We ran r²SCAN+rVV10 on the reaction HfCl4 → HfCl3* + Cl* at a full inhibitor layer of 3-hexyne (bound by hexyne → C6H9* + ½ H2; 2.7 per nm²) on Cu(111) (clean surface) (1.48 nm² periodic slab model) (remark: the inhibitors move aside, over an unknown barrier) and found that its Bader charge of the reacting Cu atom at the transition state is 0.10 e, its Bader charge of the reacting Hf atom at the transition state is 2.33 e and its Bader charge of the reacting Cl atom at the transition state is -0.65 e.
When the reaction OH* + EtOH → OEt* + H2O (EtOH = ethanol) on Cu native-oxide surrogate, Cu2O(100) with 5.6 bridging OH per square nanometer (1.43 nm² periodic slab model) is calculated with r²SCAN+rVV10, the Bader charge of the reacting Cu atom at the transition state is 0.48 e and the Bader charge of the reacting H atom at the transition state is 0.64 e.